Computed values

TiC (P63mc) | MS2 (remark: doubtful) | density of states within about 0.2 eV of the Fermi level 0.112 states/eV per atom